DFT results

CaO₂(001)/GaP(110) heterointerface by r2SCAN+rVV10 with HSE06 band edges → Ev(film) - Ev(substrate) -1.18 eV, Ec(film) - Ec(substrate) 1.72 eV
P213 FeSi(110) on I-42d CuAlTe2(110) by r2SCAN+rVV10 with HSE06 band edges → Ev(film) - Ev(substrate) 0.33 eV, Ec(film) - Ec(substrate) -0.33 eV
P-4m2 AlInAs2(100) [zincblende (110)] on P-4m2 AlGaAs2(112) [zincblende (110)], fit 4 by r2SCAN+rVV10 with dielectric-dependent hybrid r2SCAN band edges (remark: not checked against measurements) → Ev(film) - Ev(substrate) 0.14 eV, Ec(film) - Ec(substrate) -0.13 eV
InSb(110)/Bi₂Al₄O₉(010) heterointerface by r2SCAN+rVV10 with HSE06 band edges → Ev(film) - Ev(substrate) 2.44 eV, Ec(film) - Ec(substrate) -1.34 eV
P-4m2 InGaAs2(100) [zincblende (110)] on F-43m InP(110) by r2SCAN+rVV10 with dielectric-dependent hybrid r2SCAN band edges (remark: not checked against measurements) → Ev(film) - Ev(substrate) 0.52 eV, Ec(film) - Ec(substrate) -0.43 eV
MgB₄(100)/tetragonal GeO₂(100) heterointerface by r2SCAN+rVV10 with HSE06 band edges → Ev(film) - Ev(substrate) 4.83 eV, Ec(film) - Ec(substrate) 1.75 eV
SiGe(110)/Sr₂B₂O₅(001) heterointerface by r2SCAN+rVV10 with HSE06 band edges → Ev(film) - Ev(substrate) 5.22 eV, Ec(film) - Ec(substrate) 0.06 eV
AgInSe₂(110)/CuGaTe₂(110) heterointerface by hybrid DFT (HSE06) (remark: not checked against measurements) → Ev(film) - Ev(substrate) -0.81 eV, Ec(film) - Ec(substrate) -1.13 eV
I41/amd TiO2(112) on I-42m Ag2ZnSnS4(001) by r2SCAN+rVV10 with HSE06 band edges → Ev(film) - Ev(substrate) -2.84 eV, Ec(film) - Ec(substrate) -0.57 eV
P63mc InN(11-20) on Fd-3m ZnGa2O4(100) by r2SCAN+rVV10 with HSE06 band edges → Ev(film) - Ev(substrate) 1.57 eV, Ec(film) - Ec(substrate) -2.16 eV
I-42d CuGaS2(103) on I-42d CuAlS2(103), fit 4 by hybrid DFT (HSE06) (remark: not checked against measurements) → Ev(film) - Ev(substrate) 0.23 eV, Ec(film) - Ec(substrate) -0.71 eV
I-42d AgAlSe2(110) on I-42d AgGaSe2(110), fit 3 by r2SCAN+rVV10 (remark: this method missed its lab check) → Ev(film) - Ev(substrate) -0.28 eV, Ec(film) - Ec(substrate) 0.67 eV
P63/mmc MoS2(0001) on R-3m SrNiF6(11-20) by r2SCAN+rVV10 with HSE06 band edges → Ev(film) - Ev(substrate) 3.07 eV, Ec(film) - Ec(substrate) 0.68 eV
I-42m Cu2ZnGeSe4(101) on I222 Ag2BaSnSe4(001) by r2SCAN+rVV10 with HSE06 band edges → Ev(film) - Ev(substrate) -0.62 eV, Ec(film) - Ec(substrate) -0.70 eV
CdP₂(010)/Si₂N₂O(110) heterointerface by r2SCAN+rVV10 with HSE06 band edges → Ev(film) - Ev(substrate) 1.23 eV, Ec(film) - Ec(substrate) -3.31 eV
HgF₂(110)/Bi₂O₂Se(103) heterointerface by r2SCAN+rVV10 with HSE06 band edges → Ev(film) - Ev(substrate) -2.10 eV
HfO₂(010) (Pbca)/Ta₃N₅(110) heterointerface by r2SCAN+rVV10 with HSE06 band edges → Ev(film) - Ev(substrate) -2.68 eV, Ec(film) - Ec(substrate) 1.09 eV
trigonal La₂O₃(0001)/CaMg₂Bi₂(0001) heterointerface by r2SCAN+rVV10 with HSE06 band edges → Ev(film) - Ev(substrate) -4.10 eV, Ec(film) - Ec(substrate) 0.60 eV
BaTe₃(001)/PbZrO₃(001) heterointerface by r2SCAN+rVV10 with HSE06 band edges → Ev(film) - Ev(substrate) 0.49 eV, Ec(film) - Ec(substrate) -1.66 eV
Lu₂O₃(110)/CsBr(110) heterointerface by r2SCAN+rVV10 with HSE06 band edges → Ev(film) - Ev(substrate) 0.42 eV, Ec(film) - Ec(substrate) 0.57 eV
P42/nmc ZrO2(100) on P-3m1 SrMg2As2(10-11) by r2SCAN+rVV10 with HSE06 band edges → Ev(film) - Ev(substrate) -3.71 eV, Ec(film) - Ec(substrate) 0.13 eV
cubic CuI(100)/ZnTe(100) heterointerface, fit 2 by hybrid DFT (HSE06) (remark: not checked against measurements) → Ev(film) - Ev(substrate) 0.42 eV, Ec(film) - Ec(substrate) 0.93 eV
I-42m Cu2ZnGeS4(001) on F-43m ZnS(100) by r2SCAN+rVV10 with HSE06 band edges → Ev(film) - Ev(substrate) 0.14 eV, Ec(film) - Ec(substrate) -1.60 eV
GaAs(110)/AgInS₂(110) heterointerface by r2SCAN+rVV10 with HSE06 band edges (remark: not checked against measurements) → Ev(film) - Ev(substrate) 0.90 eV, Ec(film) - Ec(substrate) 0.75 eV
PbS(100)/BiS₂(101̄) heterointerface by r2SCAN+rVV10 with HSE06 band edges → Ev(film) - Ev(substrate) 0.99 eV
CuInS₂(101)/ZnSnP₂(101) heterointerface, fit 2 by r2SCAN+rVV10 with dielectric-dependent hybrid r2SCAN band edges (remark: this method missed its lab check) → Ev(film) - Ev(substrate) -0.33 eV, Ec(film) - Ec(substrate) -0.96 eV
CdCN₂(011̄2)/GdTaO₄(001) heterointerface by r2SCAN+rVV10 with HSE06 band edges (remark: 4f levels left out) → Ev(film) - Ev(substrate) 2.45 eV, Ec(film) - Ec(substrate) 0.44 eV
Te(101̄0)/BaGeF₆(011̄2) heterointerface by r2SCAN+rVV10 with HSE06 band edges → Ev(film) - Ev(substrate) 5.68 eV, Ec(film) - Ec(substrate) -2.47 eV
ZnSe(110)/hexagonal Si₃N₄(101̄0) heterointerface by r2SCAN+rVV10 with HSE06 band edges → Ev(film) - Ev(substrate) 0.85 eV, Ec(film) - Ec(substrate) -2.60 eV
CrSBr(001)/CdSnP₂(110) heterointerface by r2SCAN+rVV10 with HSE06 band edges → Ev(film) - Ev(substrate) -1.12 eV, Ec(film) - Ec(substrate) -0.58 eV
Pbam Bi2Al4O9(100) on F-43m InP(110) by r2SCAN+rVV10 with HSE06 band edges → Ev(film) - Ev(substrate) -1.39 eV, Ec(film) - Ec(substrate) 1.09 eV
Sb₂Se₃(100)/MgGeP₂(001) heterointerface by r2SCAN+rVV10 with HSE06 band edges → Ev(film) - Ev(substrate) 0.38 eV, Ec(film) - Ec(substrate) -0.36 eV